## InGaZnO4 (amorphous), O atom (bonded to 1 In, 1 Ga and 1 Zn; 2.42 Å from the defect) at interstitial H (charge +1; as a hydroxyl; nearest metals Ga at 2.4 Å, Zn at 2.5 Å, Zn at 2.7 Å, Zn at 2.8 Å and Ga at 3.0 Å)
DFT (r2SCAN) results
remark: not checked against measurements; a learned potential made the glass; without the cell's charged background, about 0.2 eV higher per unit of positive charge; with the core hole its sign may differ
initial-state O 1s binding-energy shift (relative to its element's mean in the defect-free film): 0.10 eV
initial-state O 1s binding-energy shift (relative to the same atom without the defect): 0.12 eV